formula; symmetry; method; result
Ba2ZrTiN4; P4mm, tetragonal; r2SCAN; energy offset between the first and second valence bands 0.00 eV
SrMgF4; Cmcm; r²SCAN shifted to the HSE06 gap; "n (E ∥ a, λ = 589 nm) 1.44; index of refraction for b-polarized light (589 nm) 1.43; refractive index n in the crystallographic c direction at λ = 589 nm 1.44"
Pd5Au2Sn; I4/mmm, tetragonal; r2SCAN; "bare Drude plasma energy 3.43 eV; smallest principal Drude plasma energy ħω_p 3.30 eV; plasmonic FOM (−Re ε/Im ε) at 633 nm 0.55; fraction of incident sunlight absorbed by an opaque specimen 33 %; visible light transmittance of a 10 nm film 24 %; spectral width of the indefinite-permittivity range 0.00 eV"
C32H24Br4N8O10Zn; P-1; r²SCAN+rVV10; formation energy per atom -0.24 eV/atom
Pd2AuGa4; C2/m, monoclinic; r2SCAN; "mean Bader basin volume V_Bader of Pd 19.4 Å³; mean Bader basin volume V_Bader of Au 22.7 Å³; mean Bader basin volume V_Bader of Ga 14.8 Å³"
TmAuAl; Pnma, orthorhombic; r2SCAN; D(EF) 0.47 per eV per atom
C24H42As2Cl2Pd; P-1, triclinic; r²SCAN+rVV10; "effective electron mass at 4° to the a direction 2.2 m_0; conduction-band effective mass 7° off the ac-plane normal 31 m_0"
Tl2ScSbTe4; P2/m, monoclinic; r²SCAN+rVV10; formation energy per atom -0.66 eV/atom
LiRu2(P2O7)2; P-1, triclinic; r2SCAN; "Ru 4d contribution to N(EF) in states per eV per Ru atom 1.31; P 3p contribution to N(EF) in states per eV per P atom 0.014; O 2p contribution to N(EF) in states per eV per O atom 0.052"
Mg2AgGa; P4/mmm; r2SCAN; "modulus of rigidity (G) 21.7 GPa; Young's modulus 58.2 GPa; Poisson's ratio (μ) 0.34; D_calc 5.14 g/cc; bulk modulus 62.1 GPa; universal anisotropy factor AU 5.0"
CuInCr4S8; R3m, rhombohedral; r2SCAN; "Drude plasma frequency 1.21 eV; rms electron group velocity at EF 1.79 ×10⁵ m/s; electrical resistivity times electron MFP 63.9 ×10⁻¹⁶ Ω m²; smallest principal plasma frequency 1.16 eV; largest principal plasma frequency 1.24 eV; ρ0λ along the best axis 62.5 ×10⁻¹⁶ Ω m²"
MnPd2Cu; P4/mmm; r2SCAN; "occupation n_3d per Mn atom 5.4; occupied Mn 3d band center relative to the Fermi level -2.96 eV; occupation n_4d per Pd atom 9.5; occupied Pd 4d band center relative to the Fermi level -2.87 eV; occupation n_3d per Cu atom 9.8; occupied Cu 3d band center relative to the Fermi level -2.28 eV"